DFT results

cubic FeRhCoSi (space group F-43m), +2% axial strain along [001] at fixed cross-section
functional: DFT (r2SCAN)
mean distance to the nearest neighbour: 2.526 Å
shortest distance from Si to its first shell of neighbours: 2.526 Å
longest distance from Si to its first shell of neighbours: 2.526 Å

monoclinic Al2Se2S (space group Cm), lattice parameters set to Ga2Se2S values
functional: r2SCAN+D3(BJ)
mean distance to the nearest neighbour: 2.366 Å
mean distance from the Al site to its first shell of neighbours: 2.467 Å